Calculated properties

Task: estimate the PET-OMat-S (machine-learned potential) result for a (110) slab of TiTaRuCo in No. 99 (d_slab = 6.5 Å).
Answer: surface energy 2.10 J/m2

Task: estimate the DFT (PBE) result for the (11-20) surface of ScIn2GaO6 in P-6m2 (3.4 Å film).
Answer: surface energy 0.81 J/m2

Task: estimate the PET-OMat-S+D3(BJ) (machine-learned potential) result for a (100) slab of LiAg₃Cl₄ in No. 12 (d_slab = 12.8 Å).
Answer: surface energy 0.49 J/m2

Q: What does DFT (r2SCAN) give for a (112̄0) slab of WC-type NbN in No. 187 (d_slab = 14.8 Å) (remark: doubtful: it includes the strain energy of another functional's geometry)?
A: The surface energy is 3.17 J/m2.